compound; case; functional; remark; result
sodium- and yttrium-codoped wurtzite ZnO, with 8.33% and 8.33% of cation sites occupied, respectively; stress-free, one quasi-random Zn40Na4Y4O48 cell, uniform polarization reversal through the layered hexagonal structure; GGA-PBEsol; not checked against measurements; "polarization switching barrier 73.8 meV per formula unit; total energy change on polarization reversal with the dopant configuration frozen 3.1 meV per formula unit; half of the polarisation reversal 2P_s along the c-axis 73.7 μC/cm²"
polar orthorhombic (Pca21) HfO2 with Al on 6.25% of the cation sites, Gd on 6.25% of the cation sites and compensating vacancies on 3.12% of the O sites; stress-free, one quasi-random Hf28Al2Gd2O62 cell, lowest unconstrained path found for polarization reversal in 32 formula units; HSE06 on r2SCAN+rVV10 geometries; "not checked against measurements; the polar phase is strongly distorted; the saddle is unconfirmed"; polarization switching barrier 27.1 meV per formula unit
wurtzite AlN with 4.17% of the anions replaced by As; stress-free, Al48N46As2 cell, uniform polarization reversal through the layered hexagonal structure; r2SCAN+rVV10; not checked against measurements; "polarization switching barrier 299.3 meV per formula unit; total energy change on polarization reversal with the dopant configuration frozen 0.0 meV per formula unit; half of the polarisation reversal 2P_s along the c-axis 129.9 μC/cm²"
ZrO2:(Y,W) in the polar Pca2₁ phase, on 6.25% and 3.12% of cation sites respectively; stress-free, one quasi-random Zr29Y2WO64 cell, uniform polarization reversal with the polar and spacer layers swapping roles; r2SCAN+rVV10; not checked against measurements; "polarization switching barrier 32.2 meV per formula unit; total energy change on polarization reversal with the dopant configuration frozen 0.5 meV per formula unit; half of the polarisation reversal 2P_s along the c-axis 52.8 μC/cm²"
polar orthorhombic (Pca21) HfO2 with Gd on 6.25% of the cation sites and F on 3.12% of the anion sites; stress-free, one quasi-random Hf30Gd2O62F2 cell, lowest unconstrained path found for polarization reversal in 32 formula units; LDA; not checked against measurements; polarization switching barrier 54.6 meV per formula unit
polar orthorhombic (Pca21) ZrO2 with Y on 6.25% of the cation sites and Mo on 3.12% of the cation sites; stress-free, one quasi-random Zr29Y2MoO64 cell, uniform polarization reversal through the tetragonal structure; r2SCAN+rVV10; not checked against measurements; "polarization switching barrier 27.8 meV per formula unit; total energy change on polarization reversal with the dopant configuration frozen -6.0 meV per formula unit; half of the polarisation reversal 2P_s along the c-axis 52.4 μC/cm²"
polar orthorhombic HfO2 (space group 29) with cation-site Tb at 12.5% and compensating O vacancies on 3.12% of the O sublattice; stress-free, one quasi-random Hf28Tb4O62 cell, uniform polarization reversal with oxygen crossing the cation planes, through Pbcm; GGA-PBEsol; not checked against measurements; "polarization switching barrier 175.2 meV per formula unit; total energy change on polarization reversal with the dopant configuration frozen 23.1 meV per formula unit; half of the polarisation reversal 2P_s along the c-axis 69.5 μC/cm²"
Hf0.5Zr0.5O2:(Al,Ta) in the polar Pca2₁ phase, on 6.25% and 6.25% of cation sites respectively; (001) film at 0% biaxial strain, one quasi-random Hf14Zr14Al2Ta2O64 cell, uniform polarization reversal through the tetragonal structure; r²SCAN; "not checked against measurements; the tetragonal structure is distorted"; "polarization switching barrier 35.4 meV per formula unit; total energy change on polarization reversal with the dopant configuration frozen 2.7 meV per formula unit; half of the polarisation reversal 2P_s along the c-axis 45.2 μC/cm²"
polar Pca2₁ HfO2 with anion-site N at 3.12% and charge-compensating O vacancies at 1.56% of the O sites; (111) film at +2% biaxial strain, Hf32O61N2 cell, lowest unconstrained path found for polarization reversal in 32 formula units; HSE06 on r2SCAN+rVV10 geometries; not checked against measurements; polarization switching barrier 35.3 meV per formula unit
titanium-doped HfO2 in the polar Pca2_1 phase, Ti on 12.5% of cation sites; (111) film at +2% biaxial strain, one quasi-random Hf28Ti4O64 cell, uniform polarization reversal through the tetragonal structure; r²SCAN; "not checked against measurements; the tetragonal structure is distorted"; "polarization switching barrier 49.0 meV per formula unit; total energy change on polarization reversal with the dopant configuration frozen 14.2 meV per formula unit; half of the polarisation reversal 2P_s along the c-axis 38.6 μC/cm²"
polar orthorhombic (Pca21) HfO2 with La on 6.25% of the cation sites and H on 3.12% of the anion sites; stress-free, one quasi-random Hf30La2O62H2 cell, uniform polarization reversal through the tetragonal structure; r2SCAN+rVV10; "not checked against measurements; the tetragonal structure is distorted"; "polarization switching barrier 86.4 meV per formula unit; total energy change on polarization reversal with the dopant configuration frozen 41.1 meV per formula unit; half of the polarisation reversal 2P_s along the c-axis 48.6 μC/cm²"
ZrO2:(Al,Ta) in the polar Pca2₁ phase, on 6.25% and 6.25% of cation sites respectively; (001) film at -2% biaxial strain, one quasi-random Zr28Al2Ta2O64 cell, uniform polarization reversal with oxygen crossing the cation planes, through Pbcm; HSE06 on r2SCAN+rVV10 geometries; not checked against measurements; polarization switching barrier 138.1 meV per formula unit
cerium-doped ZrO2 in the polar Pca2_1 phase, Ce on 12.5% of cation sites; (001) film at +2% biaxial strain, one quasi-random Zr28Ce4O64 cell, lowest unconstrained path found for polarization reversal in 32 formula units; LDA; "not checked against measurements; the path passes a structure below both polar states"; polarization switching barrier 18.6 meV per formula unit
ZrO2 (polar orthorhombic, No. 29) doped with Gd on 12.5% of cation sites and F on 6.25% of anion sites; stress-free, one quasi-random Zr28Gd4O60F4 cell, uniform polarization reversal with oxygen crossing the cation planes, through Pbcm; LDA; not checked against measurements; "polarization switching barrier 126.4 meV per formula unit; total energy change on polarization reversal with the dopant configuration frozen 3.9 meV per formula unit; half of the polarisation reversal 2P_s along the c-axis 63.4 μC/cm²"
wurtzite Zn0.67Mg0.33O with Al on 8.33% of the cation sites and compensating vacancies on 4.17% of the cation sites; stress-free, one quasi-random Zn26Mg16Al4O48 cell, lowest unconstrained path found for polarization reversal in 48 formula units; GGA-PBEsol; not checked against measurements; polarization switching barrier 17.1 meV per formula unit
Hf0.5Zr0.5O2 (polar orthorhombic, No. 29) doped with La on 6.25% of cation sites and H on 3.12% of anion sites; stress-free, one quasi-random Hf15Zr15La2O62H2 cell, uniform polarization reversal with the polar and spacer layers swapping roles; r2SCAN+rVV10; "not checked against measurements; the band's highest image may be no saddle; another path to the same state is lower"; polarization switching barrier 93.7 meV per formula unit
polar orthorhombic (Pca21) HfO2 with Y on 6.25% of the cation sites and compensating vacancies on 1.56% of the O sites; (111) film at +2% biaxial strain, one quasi-random Hf30Y2O63 cell, lowest unconstrained path found for polarization reversal in 32 formula units; HSE06 on r2SCAN+rVV10 geometries; "not checked against measurements; the saddle is unconfirmed"; polarization switching barrier 25.4 meV per formula unit
calcium- and zirconium-codoped wurtzite AlN, with 8.33% and 8.33% of cation sites occupied, respectively; (0001) film at +2% biaxial strain, one quasi-random Al40Ca4Zr4N48 cell, lowest unconstrained path found for polarization reversal in 48 formula units; r2SCAN+rVV10; not checked against measurements; polarization switching barrier 62.4 meV per formula unit
polar orthorhombic Hf0.5Zr0.5O2 (space group 29) with cation-site Gd at 6.25% and compensating O vacancies on 1.56% of the O sublattice; (001) film at +2% biaxial strain, one quasi-random Hf15Zr15Gd2O63 cell, uniform polarization reversal through the tetragonal structure; r2SCAN+rVV10; "not checked against measurements; the tetragonal structure is no minimum here, so the path may pass by others"; "polarization switching barrier 46.5 meV per formula unit; total energy change on polarization reversal with the dopant configuration frozen 19.3 meV per formula unit; half of the polarisation reversal 2P_s along the c-axis 41.6 μC/cm²"
wurtzite-type ZnO substituted with sodium on 8.33% of the cation sites and compensating oxygen vacancies on 4.17% of the oxygen sites; stress-free, one quasi-random Zn44Na4O46 cell, lowest unconstrained path found for polarization reversal in 48 formula units; r²SCAN; not checked against measurements; polarization switching barrier 45.6 meV per formula unit
polar orthorhombic Hf0.5Zr0.5O2 (space group 29) with cation-site Er at 6.25% and compensating O vacancies on 1.56% of the O sublattice; (111) film at +2% biaxial strain, one quasi-random Hf15Zr15Er2O63 cell, lowest unconstrained path found for polarization reversal in 32 formula units; LDA; not checked against measurements; polarization switching barrier 17.1 meV per formula unit
polar orthorhombic (Pca21) ZrO2 with Sr on 3.12% of the cation sites and W on 3.12% of the cation sites; stress-free, one quasi-random Zr30SrWO64 cell, lowest unconstrained path found for polarization reversal in 32 formula units; GGA-PBEsol; not checked against measurements; polarization switching barrier 17.8 meV per formula unit
magnesium- and hafnium-codoped wurtzite AlN, with 16.7% and 16.7% of cation sites occupied, respectively; (0001) film at -1% biaxial strain, one quasi-random Al32Mg8Hf8N48 cell, lowest unconstrained path found for polarization reversal in 48 formula units; LDA; not checked against measurements; polarization switching barrier 72.3 meV per formula unit
wz-ZnO with Zr and compensating vacancies on 2.08% and 2.08% of the cation lattice sites, respectively; stress-free, one quasi-random Zn46ZrO48 cell, lowest unconstrained path found for polarization reversal in 48 formula units; GGA-PBEsol; not checked against measurements; polarization switching barrier 48.0 meV per formula unit